Calculated properties

## Ca4Ni4Cd (space group C2/m)
PBEsol results
remark: without LO-TO splitting
maximum zone-center phonon frequency (no LO-TO splitting): 264 cm⁻¹